Calculated properties

Calculations on Ge8SSe3Te4 in C2/m with PBEsol yield an avg. NN distance at the Ge site (6 neighbors) of 2.855 angstrom. Calculations on GeHfN2 in C2/m with r2SCAN yield an avg. NN distance at the Ge site (6 neighbors) of 2.514 angstrom. With r2SCAN, we obtain for Ge7SSe3Te3 in Cm an avg. NN distance at the Ge site (6 neighbors) of 2.955 angstrom. With PBEsol, we obtain for Ge2HfO8Ti in C2/m an avg. NN distance at the Ge site (6 neighbors) of 1.920 angstrom. With PBE, we obtain for Ge6SSe5 in P2/m an avg. NN distance at the Ge site (6 neighbors) of 2.814 angstrom. With PBEsol, we obtain for Ge6S3Se2Te in P2/m an avg. NN distance at the Ge site (6 neighbors) of 2.762 angstrom. Calculations on Ge3O8Sn in C2/m with LDA yield an avg. NN distance at the Ge site (6 neighbors) of 1.895 angstrom. With rev-vdW-DF2, we obtain for GeSe4W in P2/m an avg. NN distance at the Ge site (6 neighbors) of 2.651 angstrom. With PBEsol, we obtain for Ge3S2Se in P2/m an avg. NN distance at the Ge site (6 neighbors) of 2.705 angstrom. Calculations on GeMgSe4Zn in C2/m with PBE yield an avg. NN distance at the Ge site (6 neighbors) of 2.687 angstrom. With PBEsol, we obtain for Ge2HfO8Si in P2/m an avg. NN distance at the Ge site (6 neighbors) of 1.907 angstrom. With PBEsol, we obtain for Ge5S2Se3 in C2/m an avg. NN distance at the Ge site (6 neighbors) of 2.735 angstrom. Calculations on Ge6S5Se in P2/m with r2SCAN yield an avg. NN distance at the Ge site (6 neighbors) of 2.715 angstrom. With rev-vdW-DF2, we obtain for Ge3S2Se2Te2 in C2/m an avg. NN distance at the Ge site (6 neighbors) of 2.680 angstrom. With PBE, we obtain for Ag3Ge2In2 in C2/m an avg. NN distance at the Ge site (6 neighbors) of 2.841 angstrom. With PBEsol, we obtain for Ge4S5Se3 in Cm an avg. NN distance at the Ge site (6 neighbors) of 2.470 angstrom.